Simulation summary

Within r2SCAN+SOC, LaZn5 (space group P6/mmm) (r2SCAN structure) is found to have a mean Fermi velocity v_F of 6.54 ×10⁵ m/s.

Within hybrid DFT (HSE06), eta-Sn4Au (space group No. 68) (r2SCAN structure, axes c < a < b) is found to have a mean Fermi velocity v_F of 9.88 ×10⁵ m/s.

AlY2 (space group No. 62) (r2SCAN structure, axes b < a < c) was studied in LAK, where its mean Fermi velocity v_F equals 2.89 ×10⁵ m/s.

LaPd2Al2 (space group P4/nmm) (r2SCAN structure) was studied in hybrid DFT (HSE06), where its mean Fermi velocity v_F equals 5.59 ×10⁵ m/s.

InHg (space group No. 166) (r2SCAN structure) was studied in hybrid DFT (HSE06), where its mean Fermi velocity v_F equals 15.9 ×10⁵ m/s.

Within LAK, Hg3Ca5 (space group No. 140) (r2SCAN structure) is found to have a mean Fermi velocity v_F of 4.12 ×10⁵ m/s.

CuZr2Si4 (space group No. 63) (r2SCAN structure, axes c < a < b) was studied in DFT-PBEsol, where its mean Fermi velocity v_F equals 5.16 ×10⁵ m/s.

Within DFT (r2SCAN), Zn2BaSi2 (space group No. 139) (r2SCAN structure) is found to have a mean Fermi velocity v_F of 8.78 ×10⁵ m/s.

Re2Zr (space group No. 194) (r2SCAN structure) was studied in DFT-PBEsol, where its mean Fermi velocity v_F equals 3.68 ×10⁵ m/s.

Within DFT-PBEsol, Rh5Ca2B4 (space group No. 69) (r2SCAN structure, axes a < b < c) is found to have a mean Fermi velocity v_F of 4.33 ×10⁵ m/s.

Within DFT-PBEsol, Pd2YGe (space group No. 62) (r2SCAN structure, axes c < b < a) is found to have a mean Fermi velocity v_F of 3.42 ×10⁵ m/s.

Within hybrid DFT (HSE06), ZrNiH (space group Cmcm) (r2SCAN structure, axes a < c < b) is found to have a mean Fermi velocity v_F of 5.74 ×10⁵ m/s.

Within r2SCAN+SOC, PtSrGe3 (space group No. 107) (r2SCAN structure) is found to have a mean Fermi velocity v_F of 7.89 ×10⁵ m/s.

Ir3Nb (space group No. 221) (r2SCAN structure) was studied in DFT (r2SCAN), where its mean Fermi velocity v_F equals 7.95 ×10⁵ m/s.

In7SrK2 (space group No. 63) (r2SCAN structure, axes a < b < c) was studied in LAK, where its mean Fermi velocity v_F equals 5.91 ×10⁵ m/s.

MnP-type IrSi (space group Pnma) (r2SCAN structure, axes b < a < c) was studied in hybrid DFT (HSE06) (remark: the lattice has imaginary phonons at 295 K in one or more functionals), where its mean Fermi velocity v_F equals 6.28 ×10⁵ m/s.

Within hybrid DFT (HSE06), LaAg2Si2 (space group I4/mmm) (r2SCAN structure) is found to have a mean Fermi velocity v_F of 9.01 ×10⁵ m/s.

AlB2-type ZrB2 (space group P6/mmm) (r2SCAN structure) was studied in DFT (r2SCAN), where its mean Fermi velocity v_F equals 9.63 ×10⁵ m/s.

Ni4YP2 (space group No. 136) (r2SCAN structure) was studied in DFT (r2SCAN), where its mean Fermi velocity v_F equals 2.48 ×10⁵ m/s.

Au5Sr (space group No. 191) (r2SCAN structure) was studied in DFT (r2SCAN), where its mean Fermi velocity v_F equals 10.2 ×10⁵ m/s.

Within DFT (r2SCAN), Sn3PtBa (space group No. 107) (r2SCAN structure) is found to have a mean Fermi velocity v_F of 7.91 ×10⁵ m/s.

Within hybrid DFT (HSE06), NiLaP (space group No. 194) (r2SCAN structure) is found to have a mean Fermi velocity v_F of 4.21 ×10⁵ m/s.

Within hybrid DFT (HSE06), TaReSi (space group P-62m) (r2SCAN structure) is found to have a mean Fermi velocity v_F of 3.47 ×10⁵ m/s.

Sn7Os3 (space group No. 229) (r2SCAN structure) was studied in DFT (r2SCAN), where its mean Fermi velocity v_F equals 3.36 ×10⁵ m/s.

Y5Ru2 (space group C2/c) (r2SCAN structure, axes b < c < a) was studied in DFT (r2SCAN), where its mean Fermi velocity v_F equals 2.24 ×10⁵ m/s.

Within r2SCAN+SOC, SnAl5Ba5 (space group No. 187) (r2SCAN structure) is found to have a mean Fermi velocity v_F of 5.02 ×10⁵ m/s.

Within hybrid DFT (HSE06), C15 W2Hf (r2SCAN structure) is found to have a mean Fermi velocity v_F of 8.08 ×10⁵ m/s.

Within DFT-PBEsol, InNi2La2 (space group No. 127) (r2SCAN structure) is found to have a mean Fermi velocity v_F of 3.89 ×10⁵ m/s.

Within hybrid DFT (HSE06), Pt2LaB2C (space group No. 139) (r2SCAN structure) is found to have a mean Fermi velocity v_F of 7.20 ×10⁵ m/s.

Within hybrid DFT (HSE06), Zr2Cu (space group I4/mmm) (r2SCAN structure) (remark: the lattice has imaginary phonons at 295 K in one or more functionals) is found to have a mean Fermi velocity v_F of 5.35 ×10⁵ m/s.

Hg2Pt (space group No. 123) (r2SCAN structure) was studied in DFT-PBEsol (remark: the lattice has imaginary phonons at 295 K in one or more functionals), where its mean Fermi velocity v_F equals 10.9 ×10⁵ m/s.

D022 HfAl3 (r2SCAN structure) was studied in DFT-PBEsol, where its mean Fermi velocity v_F equals 7.22 ×10⁵ m/s.